Calculated properties

m-zirconium(IV) oxide, zirconium-site technetium, charge 0, spin 3/2, about C1 symmetry, nucleus: O with 1 Tc at 2.02 Å and 2 Zr at 2.12 to 2.18 Å, 2.02 Å from the atom with the most spin | PBEsol on HSE06 geometries | isotropic ¹⁷O hyperfine constant A_iso 0.90 MHz | electron–nuclear dipolar coupling constant T for ¹⁷O (A∥ = A_iso + 2T) 2.80 MHz | eQV_zz/h at the ¹⁷O nucleus -3.38 MHz | local spin population from Voronoi analysis 0.110 electrons
α-aluminum(III) oxide (No. 167), hafnium–silicon complex (Hf_{Al}–Si_{Al}), charge -1, spin 1/2, about C3 symmetry, nucleus: O with 4 Al at 1.83 to 1.99 Å, 4.14 Å from the atom with the most spin, mean of 3 alike | PBEsol on HSE06 geometries (remark: this charge is never the stable one) | isotropic ¹⁷O hyperfine constant A_iso -8.82 MHz | electron–nuclear dipolar coupling constant T for ¹⁷O (A∥ = A_iso + 2T) -0.47 MHz | eQV_zz/h at the ¹⁷O nucleus 2.00 MHz | local spin population from Voronoi analysis 0.004 electrons
α-quartz SiO2 (P3221), S on O's site next to Sn on Si's site, charge +1, spin 1/2, about C1 symmetry, nucleus: O with 2 Si at 1.62 Å, 3.3 Å from the atom with the most spin | HSE06 | isotropic ¹⁷O hyperfine constant A_iso -6.07 MHz | electron–nuclear dipolar coupling constant T for ¹⁷O (A∥ = A_iso + 2T) -2.09 MHz | eQV_zz/h at the ¹⁷O nucleus -5.20 MHz | nuclear quadrupole coupling asymmetry η 0.39 | local spin population from Voronoi analysis 0.015 electrons | s-projected spin magnetization within the atom's PAW sphere 0.001 electrons
monoclinic HfO2 (P21/c), Mg on Hf's site next to S on O's site, charge -1, spin 1/2, on the O site with 3 Hf at a mean 2.08 Å, about C1 symmetry, nucleus: O with 4 Hf at 2.14 to 2.23 Å, 2.9 Å from the atom with the most spin | HSE06 (remark: this charge is never the stable one) | isotropic ¹⁷O hyperfine constant A_iso -9.95 MHz | electron–nuclear dipolar coupling constant T for ¹⁷O (A∥ = A_iso + 2T) -4.70 MHz | eQV_zz/h at the ¹⁷O nucleus -0.61 MHz | nuclear quadrupole coupling asymmetry η 0.37 | local spin population from Voronoi analysis 0.032 electrons | s-projected spin magnetization within the atom's PAW sphere 0.001 electrons